Simulation summary

| Compound | Symmetry | System | Method | Sb Mössbauer shift δ (w.r.t. InSb) [mm/s] | Sb quadrupole coupling constant [mm/s] | V_zz at the Sb nucleus [×10²¹ V/m²] | EFG asymmetry parameter η at the Sb site |
|---|---|---|---|---|---|---|---|
| Pt3BaGeSb | No. 63 | 121Sb Mössbauer spectrum | r²SCAN | 1.32 | -7.88 | 18.0 | 0.48 |
| Cs3SbBr7 | No. 127 | 121Sb Mössbauer spectrum | r2SCAN+rVV10 | -4.43 | 1.46 | -3.32 | 0.11 |
| FeAcSbO6 | No. 163 | 121Sb Mössbauer spectrum | r²SCAN | 7.86 | -2.96 | 6.76 | 0.59 |
| Nb4GaSb2 (niobium gallium antimonide) | No. 140 | 121Sb Mössbauer spectrum | r²SCAN | 1.64 | -2.51 | 5.72 | 0.58 |
| NiZnSb2 (nickel zinc antimonide) | No. 164 | 121Sb Mössbauer spectrum | r²SCAN | -1.21 | -1.15 | 2.63 | 0.00 |
| InSbS3 | No. 62 | 121Sb Mössbauer spectrum | r2SCAN+rVV10 | -5.91 | 9.10 | -20.7 | 0.19 |
| Li2ThSb2 (lithium thorium antimonide) | No. 164 | 121Sb Mössbauer spectrum | r2SCAN+rVV10 | 1.37 | -0.51 | 1.17 | 0.00 |
| Ni5Zn2Sb | I4/mmm | 121Sb Mössbauer spectrum | r²SCAN | 3.23 | -0.53 | 1.21 | 0.00 |